Calculated properties

formula & symmetry & case & method & remark & result \\
\hline
wurtzite ZnO & - & nitrogen on the oxygen site (N$_\text{O}$), charge +1, 2 unpaired electrons, no free-carrier scattering, 1e20 defects/cm³ & PBEsol (partly with r²SCAN force constants) + T-matrix and Boltzmann transport & the same calculation in r2SCAN missed its lab check on dopants that give free carriers; the defect's scattering is probably a little low; leaves out scattering by the defect's spin or reorientation; from a small supercell, whose images affect the defect strongly; the longest shear waves are probably too slow; sensitive to a small gap between the defect's levels & defect contribution to the mean phonon scattering rate at 0.5 THz 0.11 ns⁻¹; defect contribution to the mean phonon scattering rate at 1 THz 1.4 ns⁻¹ \\
4H-SiC & P6$_3$mc & titanium on the carbon site (Ti$_\text{C}$), 4H polytype, hexagonal (h) C site, charge +1, 1 unpaired electron, Ti relaxed off the site, like an interstitial beside a vacancy, no free-carrier scattering, 1e20 defects/cm³ & PBEsol (partly with r²SCAN force constants) + T-matrix and Boltzmann transport & the same calculation in r2SCAN missed its lab check on dopants that give free carriers; the defect's scattering is probably a little low; leaves out scattering by the defect's spin or reorientation; from a small supercell, whose images affect the defect strongly & defect contribution to the mean phonon scattering rate at 2 THz 0.77 ns⁻¹; defect contribution to the mean phonon scattering rate at 3 THz 5.5 ns⁻¹; defect contribution to the mean phonon scattering rate at 4 THz 46 ns⁻¹; defect contribution to the mean phonon scattering rate at 6 THz 140 ns⁻¹; defect contribution to the mean phonon scattering rate at 8 THz 210 ns⁻¹; defect contribution to the mean phonon scattering rate at 12 THz 200 ns⁻¹ \\
β-Ga$_2$O$_3$ & C2/m & iron on the gallium site (Fe$_\text{Ga}$), octahedral Ga site, charge +1, 2 unpaired electrons, no free-carrier scattering, 1e20 defects/cm³ & PBEsol (partly with r²SCAN force constants) + T-matrix and Boltzmann transport & the same calculation in r2SCAN missed its lab check on dopants that give free carriers; the defect's scattering is probably a little low; leaves out scattering by the defect's spin or reorientation; the change in the bonds probably reaches beyond the atoms calculated; the longest shear waves are probably too slow; sensitive to a small gap between the defect's levels & defect contribution to the mean phonon scattering rate at 1 THz 0.10 ns⁻¹ \\
bixbyite In$_2$O$_3$ & Ia$\bar{3}$ & zinc on the indium site (Zn$_\text{In}$), C2-symmetric In site, neutral, 1 unpaired electron, 1e20 defects/cm³ & r²SCAN + T-matrix and Boltzmann transport & this method missed its lab check; leaves out scattering by the defect's spin or reorientation; the change in the bonds probably reaches beyond the atoms calculated; sensitive to a small gap between the defect's levels & defect contribution to the mean phonon scattering rate at 0.5 THz 0.033 ns⁻¹; defect contribution to the mean phonon scattering rate at 1 THz 0.46 ns⁻¹; defect contribution to the mean phonon scattering rate at 1.5 THz 2.1 ns⁻¹; defect contribution to the mean phonon scattering rate at 2 THz 6.3 ns⁻¹; defect contribution to the mean phonon scattering rate at 3 THz 29 ns⁻¹; defect contribution to the mean phonon scattering rate at 4 THz 39 ns⁻¹ \\